{"compound": "hydroxylated wurtzite ZnO(0001) (5.6 bridging OH/nm²)", "system": "surface Zn atom (bonded to 4 O, and to O of the adsorbate; 1.1 Å below the adsorbate-free surface's top heavy atom; one of 4 alike) beside reacted HCOOH (split into OH (on Zn) and CHO (on O and Zn)), adsorbed at a surface density of 0.92 × 10¹⁴ per cm²", "method": "HSE06 ΔSCF on r2SCAN+rVV10 geometries", "remark": "the slab has an unscreened polarization field; the slab's own field lowers the top's lines by roughly 0.2 eV against the substrate's; its calibration, in a metal, may not carry over; other products may be lower", "binding energy E_b of the zinc 2p3/2 level with respect to the vacuum level of the surface without adsorbates (calibrated to one measured line) [eV]": 1024.22}